DFT results

According to LAK, cobalt aluminide (R-3m) (under biaxial strain of +2% in the (0001) plane, other dimensions fixed) has a net magnetic moment of 0.8 μB/atom.